Computed values

We ran PBEsol on MgZn4O5 [Immm] and found that its elastic Debye temperature is 546.1 K.
When Sr3LiIn2 [P2/m] is calculated with r2SCAN, the elastic Debye temperature is 197.8 K.
When tetragonal NiPtSi4 [#123] is calculated with MACE-MPA-0 (machine-learned potential), the elastic Debye temperature is 269.2 K.
We ran MACE-MPA-0+D3(BJ) (machine-learned potential) on Ga4SnSb2S [Fmm2] and found that its elastic Debye temperature is 207.7 K.
When monoclinic Y2Si3Ge3 [#12] is calculated with PBEsol, the elastic Debye temperature is 421.2 K.
We ran PBEsol on tetragonal HfGeO4 [#113] and found that its elastic Debye temperature is 563.8 K.
We ran PBEsol on monoclinic BaSeAs2O8 [#12] and found that its elastic Debye temperature is 346.3 K.
When tetragonal Ti2Co5Cu [#139] is calculated with MACE-MPA-0 (machine-learned potential), the elastic Debye temperature is 488.8 K.
When tetragonal Nb3Hg2 [#139] is calculated with PBEsol, the elastic Debye temperature is 249.9 K.
We ran PBEsol on rhombohedral Cs4RbCuSb2 [#166] and found that its elastic Debye temperature is 92.75 K.
When MgZnSiO4 [P2/m] is calculated with SevenNet-0+D3(BJ) (machine-learned potential), the elastic Debye temperature is 641.8 K.
We ran PBEsol on orthorhombic ScPdCu [#63] and found that its elastic Debye temperature is 312.4 K.
When monoclinic BaCoSe2O8 [#12] is calculated with PET-OMat-S (machine-learned potential), the elastic Debye temperature is 308.2 K.
We ran PET-OMat-S (machine-learned potential) on orthorhombic Ga2AlPAs2 [#44] and found that its elastic Debye temperature is 364.1 K.
We ran PET-MAD-S 1.6 (machine-learned potential) on Li3Ag2Cu [Amm2] and found that its elastic Debye temperature is 269.3 K.
We ran PBEsol on monoclinic AuAsTe [#14] and found that its elastic Debye temperature is 168.4 K.